{"compound": "Zn2Cr7Se3S6", "space_group": "P-31m", "system": "(11-24) surface", "method": "DFT (r2SCAN)", "work function [eV]": 4.42}
{"compound": "CoNi3", "space_group": "Pmma", "system": "(021) surface", "method": "DFT (r2SCAN)", "work function [eV]": 4.80}